Crystal; Space group; Theory; Result
orthorhombic Pb2Sn2CGe3; #25; DFT-HSE06; energy of formation 0.6 eV per atom
cubic BaY2O4 (barium yttrium oxide); #227; SevenNet-l3i5 (machine-learned potential); volume 18 Å³ per atom